We ran r2SCAN+U on orthorhombic AsLi$_2$O$_6$V in #33 and found that its net magnetic moment is 0.0 μB/atom.
We ran hybrid DFT (HSE06) on SnICl in Pnma and found that its computed least direct gap is 3.17 eV and its computed band gap with spin-orbit coupling is 2.95 eV.
When NaInS2 in R-3m is calculated with DFT (r2SCAN), the electronic permittivity by r2SCAN is 5.35.
When rhombohedral DyLiS$_2$ in #166 is calculated with DFT (PBEsol) (remark: 4f levels left out), the computed least direct gap is 2.75 eV.